First-principles data

- pristine (10-10) facet of hexagonal wurtzite ZnO, etch step *Zn + *OH + HBr(g) → *Zn-Br + H2O(g) (HBr turning OH into H2O; once the site has reacted with 1 HBr), periodic slab with a lateral area of 1.34 nm²: rev-vdW-DF2//r²SCAN+rVV10 (remark: not checked against measurements) reaction energy ΔE<sub>r</sub> (free reactants → free products) -0.35 eV
- RuAl(110) (clean surface), Cl atom (bonded to Ta, and to Ru of the surface; one of 4 alike) of intact adsorbed TaCl5, adsorbate coverage of 1.00 per nm²: r²SCAN ΔSCF on r²SCAN+rVV10 geometries (remark: not checked against measurements; at best metastable, as a reacted form is lower) ΔE<sub>B</sub>(Cl 2p3/2) + Φ(adsorbate-free surface), relative to the average over 5 Cl bonded to Ta in gaseous TaCl<sub>5</sub> -2.47 eV, initial-state part of the Cl 2p3/2 shift (relative to Cl bonded to Ta in gaseous TaCl5, a mean over 5 such atoms, after adding the adsorbate-free surface's work function) -0.06 eV, final-state (screening) part of the Cl 2p3/2 shift (relative to Cl bonded to Ta in gaseous TaCl5, a mean over 5 such atoms, after adding the adsorbate-free surface's work function) -2.41 eV
- amorphous In-Zn mixed oxide with a molar In-to-Zn ratio of 5:1, O atom (bonded to 3 In; 3.00 Å from the defect) at an O vacancy holding one H (charge +1; as H on metal; the missing O was bonded to 3 In; nearest metals In at 1.9 Å, In at 2.0 Å, In at 2.1 Å, In at 3.6 Å and In at 3.7 Å): DFT-r2SCAN (remark: not checked against measurements; a learned potential made the glass; without the cell's charged background, about 0.2 eV higher per unit of positive charge; with the core hole its sign may differ) O 1s binding energy shift in the initial-state approximation, relative to the O mean in the pristine film 0.08 eV, O 1s binding energy shift in the initial-state approximation, relative to the same atom without the defect 0.19 eV
- fluorinated m-ZrO<sub>2</sub>(-111) with 18.0 F/nm², reaction Zr* + NH3(g) → Zr(NH3)* at a top Zr atom (originally bonded to 6 F; already out on the surface, 6.4 Å from its lattice site), reconstructed surface, 1.33 nm² cell: ωB97M-V//r²SCAN+rVV10 (remark: not checked against measurements; includes a rearrangement of the surface; the surface has many rebuilt forms, and lower ones may exist; the surface is metastable, as it has a lower form) ΔE<sub>uptake</sub> of the ligand -1.44 eV
- Co/Si-terminated CoSi(100) with one Co atom 4.3 Å below the surface replaced by Ir: r²SCAN+rVV10 on rescaled rev-vdW-DF2 geometries (remark: the same calculation in rev-vdW-DF2 missed its lab check on pure metals; the slab may have a lower magnetic state; the clean slab may be magnetic) E<sub>f</sub>(Ir_Co) vs. solid Ir and FM bulk Co 0.13 eV
- amorphous In-Ga mixed oxide with a molar In-to-Ga ratio of 1:1, Ga atom (bonded to 4 O; 3.32 Å from the defect) at interstitial H (charge -1; as H on metal; nearest metals In at 1.8 Å, In at 2.1 Å, In at 3.1 Å, Ga at 3.3 Å and Ga at 3.3 Å): LAK on r²SCAN geometries (remark: such values missed their lab check; a learned potential made the glass; usually not the lowest form at this charge; includes a lasting rearrangement of the glass) C_Q(⁷¹Ga) -8.5 MHz
- NH<sub>2</sub>/H-terminated GaN(10-10) (NH<sub>2</sub> on every top Ga, H on every top N) with 4.1 HF nm⁻² adsorbed, lateral cell area of 0.99 nm²: r²SCAN+rVV10 surface-modification-induced change in vacuum level relative to the electrostatic potential at the slab center -0.21 eV
- cubic In<sub>3</sub>AlAs<sub>4</sub> in P-43m, Pt<sub>Al</sub>, alloy with an ordered atomic arrangement: r²SCAN+rVV10 with HSE06 band edges (remark: spin-orbit coupling matters here, and is left out; less sure for a partly filled d or f shell; a lower state may be missing) transition level ε(+/0) measured from the VBM 0.41 eV, transition level ε(+/0) measured down from the CBM 0.63 eV, transition level ε(0/-) measured from the VBM 0.89 eV, transition level ε(0/-) measured down from the CBM 0.14 eV
- Sn adatom on free-standing 1H-MoTe<sub>2</sub> monolayer with a Mo monovacancy: HSE06+rVV10 on r²SCAN+rVV10 geometries (remark: not checked against measurements; a trap on the path costs more to leave; leaving the opening costs more) permeation barrier across the sheet, referenced to the landing site 0.26 eV
- amorphous multicomponent oxide with In, Ga and Zn cations in a mole ratio of 1:3:2, metal with a share of the trapped electrons at interstitial H (charge -1; with two electrons trapped on metals): HSE06 on r²SCAN geometries (remark: such values missed their lab check, which had only other elements; a learned potential made the glass; some sites may ionize in a larger cell; some sites include a lasting rearrangement of the glass; most sites are probably less stable than at charge +1) mean magnitude of the ¹¹⁵In quadrupolar coupling constant C_Q over the 6 sites coordinated by 5 O 342 MHz
- α-Al<sub>2</sub>O<sub>3</sub> in R-3c, Pt<sub>Al</sub>, charge +2, spin 1/2, about C1 symmetry, nucleus: O with 4 Al at 1.84 to 2.05 Å, 3.46 Å from the atom with the most spin: DFT-HSE06 smallest-magnitude principal value of the ¹⁷O hyperfine tensor 1.67 MHz, intermediate-magnitude principal value of the ¹⁷O hyperfine tensor 1.78 MHz, largest-magnitude principal value of the ¹⁷O hyperfine tensor -15.4 MHz, core-polarization contribution to the ¹⁷O isotropic hyperfine coupling constant 4.63 MHz
- gaseous SO2F2, name: sulfuryl fluoride: G0W0@ωB97X-D3(BJ)//ωB97X-D3(BJ) ionisation energy of occupied level 1, counted from the highest, degenerate levels grouped 13.6 eV, ionisation energy of occupied level 2, counted from the highest, degenerate levels grouped 14.1 eV, ionisation energy of occupied level 3, counted from the highest, degenerate levels grouped 15.3 eV, ionisation energy of occupied level 4, counted from the highest, degenerate levels grouped 15.6 eV, ionisation energy of occupied level 5, counted from the highest, degenerate levels grouped 16.9 eV, ionisation energy of occupied level 6, counted from the highest, degenerate levels grouped 17.7 eV
- amorphous multicomponent oxide with In, Ga and Zn cations in a mole ratio of 1:4:1, O atom (bonded to 1 Ga and 2 Zn at 1.81 to 1.94 Å), pristine, quenched model 6: HSE06 on r²SCAN geometries (remark: such values missed their lab check; a learned potential made the glass) NQCC C_Q for ¹⁷O 4.44 MHz
- bare rutile GeO2(110), ordered monolayer of the amine C10H6F17N (R-NH2 → RNH2*, R = 1H,1H,2H,2H-perfluorodecyl): r²SCAN+rVV10 on rev-vdW-DF2 geometries (remark: not checked against measurements; sensitive to the slab's thickness; a small difference, which magnifies errors) reaction energy ΔE<sub>r</sub> per molecule inserted into the monolayer (from 2.24 to 2.80 molecules/nm², negative if downhill) -2.6 eV, reaction energy ΔE<sub>r</sub> per molecule inserted into the monolayer (from 2.80 to 3.74 molecules/nm², negative if downhill) -1.6 eV
- reaction Ta(NH3)Cp(CO)3* → Ta(NH3)Cp(CO)2* + CO* on N-terminated ε-TaN(10-11): harmonic transition-state theory on RPBE//rev-vdW-DF2 (remark: the barrier may be too low, as DFT didn't follow the whole path) log10 of the forward rate constant in s⁻¹ at 200 °C 8.1, log10 of the forward rate constant in s⁻¹ at 300 °C 8.9, log10 of the forward rate constant in s⁻¹ at 400 °C 9.4
- aqueous-phase scission of the indium–nitrogen bond in In(OH)F(H<sub>2</sub>O)-NHIn(OH)<sub>2</sub>(H<sub>2</sub>O) (a molecular model for InN) by HCl, 3 additional explicit water molecules, 1 M preassociated etchant, incoming ligand binds to the metal first: ωB97M-V/C-PCM//B3LYP-D4 (remark: this method missed its lab check; the vibrations don't confirm a saddle; includes the metal's uptake of water; the metal may hold too few waters; forms with a further bridge, which can be much lower, were left out) Gibbs free energy change at 25 °C from the separated reactants to transition state 1 (In-Cl bond-forming step) -103.1 kJ/mol